DFT results

crystal, space group, theory, magnetisation [T], spin polarisation at Fermi level [%]
Cr2MnRu, Pmmm, DFT-r2SCAN, 0.67, 86
NbCr, Pm-3m, DFT-r2SCAN, 0.30, -70